Simulation summary

Q: What does rev-vdW-DF2//r2SCAN+rVV10 give for the etch step Cl2(g) → 2 Cl (each on 3 Ru) (Cl2 breaking its Cl-Cl bond) on adsorbate-free Ru(0001) (1.01 nm² surface cell) (remark: not checked against measurements)?
A: The reaction energy from the separated reactants to the product is -5.12 eV.

Q: What does optB88-vdW//rev-vdW-DF2 give for the dissociation of adsorbed SiN(CH3)2 into adsorbed N(CH3)2 and Si on Mo(111) (remark: not checked against measurements)?
A: The ΔE_rxn (species adsorbed separately) is -0.39 eV.